First-principles data

Calculations on P substituting for Si (site 4 of 6) in GeSi3 (space group Cm) (4.17% P) with GFN1-xTB (tight binding) yield a calculated energy of the lowest unoccupied state relative to the highest occupied state of 0.000 eV.